## niobium carbide (NbC) (space group P6_3/mmc, hexagonal), cell parameters taken from NbN
PET-OMAD-S (machine-learned potential) results
Voigt–Reuss–Hill shear modulus: 169.7 GPa
Young's modulus (Voigt–Reuss–Hill average): 438.4 GPa
elastic stiffness constant C11: 631.8 GPa
elastic stiffness constant C12: 254.8 GPa
elastic stiffness constant C13: 186.2 GPa
elastic stiffness constant C33: 644.9 GPa
experimental value: unstrained NbC (Fm-3m): Young's modulus = 580 GPa; unstrained NbC (cubic, Fm-3m): shear modulus = 200 GPa (293 K)

## Ga4Te2SeS (space group P3m1, trigonal)
PBEsol+D3(BJ) results
remark: without LO-TO splitting
highest optical phonon frequency at Γ: 309 cm⁻¹

## WSiGe2 (space group P-4m2, tetragonal)
PBEsol results
density of states within about 0.2 eV of the Fermi energy: 1.002 states/eV per atom
average band velocity magnitude at E_F: 3.056 10⁵ m/s
Drude plasma energy ħω_p averaged over directions: 3.773 eV
free-carrier plasma energy in the ab plane: 3.876 eV
ħω_p,c: 3.556 eV
direction-averaged ρλ: 12.15 10⁻¹⁶ Ω m²

## Nb8C5N (space group Cmmm, orthorhombic), (010) plane strained biaxially by -1.5%
PBE results
density of states within about 0.4 eV of the Fermi energy: 0.412 states/eV per atom